DFT-r2SCAN predicts that the F_{O} defect in sinoite (disilicon dinitride oxide) (charge -1, C1 symmetry, atom: the defect's F, with 1 Si as neighbours) has a single-atom (Einstein) wavenumber (stiffest axis, with all other atoms held) of 459 cm-1, a single-atom (Einstein) wavenumber (middle axis, with all other atoms held) of 281 cm-1 and a single-atom (Einstein) wavenumber (softest axis, with all other atoms held) of 208 cm-1.
DFT-r2SCAN predicts that the N_{Si}-H_{i} associate in Si (silicon) (charge 0, C3v symmetry, atom: the defect's H, with 1 Si as neighbours) has a single-atom (Einstein) wavenumber (stiffest axis, with all other atoms held) of 2229 cm-1, a single-atom (Einstein) wavenumber (middle axis, with all other atoms held) of 572 cm-1 and a single-atom (Einstein) wavenumber (softest axis, with all other atoms held) of 571 cm-1.
RPBE at r2SCAN's lattice gives the C_{O} defect in α-quartz silica (charge -1, C1 symmetry, atom: the defect's C, with 2 Si as neighbours) a single-atom (Einstein) wavenumber (stiffest axis, with all other atoms held) of 995 cm-1.
PBEsol at r2SCAN's lattice gives the Si_{i} defect in 4H-silicon carbide (4H polytype, charge +4, C3v symmetry, atom: the defect's Si, with 4 C and 6 Si as neighbours) a single-atom (Einstein) wavenumber (stiffest axis, with all other atoms held) of 554 cm-1.
DFT-r2SCAN predicts that the C_{O}-Si_{Hf} associate in monoclinic hafnium oxide (charge +4, at a 3-fold site of O, C1 symmetry, atom: the defect's Si, with 4 O and 1 C as neighbours) has a single-atom (Einstein) wavenumber (stiffest axis, with all other atoms held) of 643 cm-1, a single-atom (Einstein) wavenumber (middle axis, with all other atoms held) of 533 cm-1 and a single-atom (Einstein) wavenumber (softest axis, with all other atoms held) of 476 cm-1.
RPBE at r2SCAN's lattice gives the Al_{Si} defect in beta-silicon nitride (charge -1, Cs symmetry, atom: the defect's Al, with 4 N as neighbours) a single-atom (Einstein) wavenumber (stiffest axis, with all other atoms held) of 538 cm-1.
DFT-r2SCAN predicts that the Si_{B}-V_{B} associate in zinc-blende boron nitride (charge -1, Cs symmetry, atom: the defect's Si, with 4 N as neighbours) (remark: a nearby empty level may soften the modes too much) has a single-atom (Einstein) wavenumber (stiffest axis, with all other atoms held) of 766 cm-1, a single-atom (Einstein) wavenumber (middle axis, with all other atoms held) of 676 cm-1 and a single-atom (Einstein) wavenumber (softest axis, with all other atoms held) of 596 cm-1.
DFT-r2SCAN predicts that the Hf_{Zr}-O_{i} associate in monoclinic zirconia (charge +2, C1 symmetry, atom: the defect's O, with 2 O and 2 Zr as neighbours) has a single-atom (Einstein) wavenumber (stiffest axis, with all other atoms held) of 641 cm-1, a single-atom (Einstein) wavenumber (middle axis, with all other atoms held) of 498 cm-1 and a single-atom (Einstein) wavenumber (softest axis, with all other atoms held) of 344 cm-1.
DFT-r2SCAN gives the Zn_{Al}-H_{i} associate in AlN (aluminum nitride) (charge 0, C3v symmetry, atom: the defect's H, with 1 N and 1 Zn as neighbours) a single-atom (Einstein) wavenumber (stiffest axis, with all other atoms held) of 3399 cm-1, a single-atom (Einstein) wavenumber (middle axis, with all other atoms held) of 554 cm-1 and a single-atom (Einstein) wavenumber (softest axis, with all other atoms held) of 545 cm-1.